DFT results

| Crystal | Symmetry | System | Method | Remark | Result | observed |
|---|---|---|---|---|---|---|
| SrLi2Al3 | P6/mmm | - | LDA | - | lowest q = 0 optical phonon frequency ν$_{opt}$ (minus sign if imaginary) 114.6 cm^-1 | - |
| RbKAuAs | Amm2 | - | WC | doubtful: it includes the strain energy of another functional's geometry | structural energy difference relative to the P21/m form 3.32 meV/atom | - |
| cadmium mercury telluride Cd$_{7}$HgTe$_{8}$ | P3m1 | - | r2SCAN | - | E$_{form}$ -0.52 eV per atom | - |
| Hf-Ti-Cu compound HfTiCu | P4/nmm | - | PBEsol | - | c$_{33}$ 180.3 GPa; c$_{44}$ 76.88 GPa; intraband plasma frequency ω$_{p}$ (isotropic average) 3.391 eV; ab-plane unscreened plasma frequency 3.594 eV; ρ$_{0λ}$ averaged over transport directions 16.66 10⁻¹⁶ Ω m²; in-plane ρ$_{0}$ × λ (⊥ c) 14.87 10⁻¹⁶ Ω m² | - |
| Li-Au-Zn-Al compound LiAu$_{2}$ZnAl | P3m1 | - | PBEsol+D3(BJ) | - | DOS near E$_{F}$ (about ±0.2 eV) 0.296 states/eV per atom | - |
| LaAlTa2O8 | Cmmm | - | PBEsol | - | lowest q = 0 optical phonon frequency ν$_{opt}$ (minus sign if imaginary) -214.5 cm^-1; direction-averaged optical dielectric constant 4.874; n$_{avg}$ (long-wavelength limit, mean over directions) 2.208 | - |
| SiC | Imm2 | (001) plane strained biaxially by +3%, remaining dimensions unchanged | LDA | - | strain energy per atom 32.53 meV/atom; mean biaxial stress (tension positive) 14.58 GPa | - |
| Ti3Te | Cmcm | - | PBEsol | - | mean atomic volume 17.9 A^3/atom | - |
| In$_{4}$Se$_{3}$S | R3m | +0.5% strain applied along the [11$\bar{2}$0] axis | RS-DDH | - | calculated energy gap 1.26 eV | - |
| Zr-Pt-Ga compound ZrPt$_{2}$Ga | P6$_{3}$/mmc | - | r2SCAN+SOC | - | DOS near E$_{F}$ (about ±0.2 eV) 0.437 states/eV per atom | - |
| rock salt TlCl | - | - | LDA | - | electron band mass 0.29 m_e | TlCl (phase not stated): electron mass = 0.551 m_e (polaron mass, at 5 K or lower, cyclotron resonance) |
| BeMgSi$_{2}$As$_{4}$ | I$\bar{4}$ | - | r2SCAN+rVV10 | - | directionally averaged hole effective mass (harmonic mean) 0.271 m_e | - |
| strontium zinc oxide SrZnO$_{2}$ | R$\bar{3}$m | - | r2SCAN | - | static dielectric constant 6.5 | - |
| Mn-Rh-Al compound MnRh$_{2}$Al$_{3}$ | P4/mmm | (001) plane strained biaxially by +1.5%, remaining dimensions unchanged | r2SCAN | without LO-TO splitting | top zone-centre optical mode 383 cm^-1 | - |
| thallium barium platinum oxide (Tl2BaPtO4) | I-4m2 | - | HSE03 | - | mean atomic volume 17.9 A^3/atom | - |
| Ca-Ag-In compound Ca$_{2}$AgIn | P4/mmm | - | PET-MAD-S 1.6 (machine-learned potential) | - | c$_{44}$ 30.21 GPa; VRH Poisson's ratio 0.273; isotropic aggregate V$_{P}$ 3.800 km/s; transverse acoustic velocity v$_{T}$ in polycrystalline form 2.124 km/s; Debye temperature derived from elastic moduli 235.9 K | - |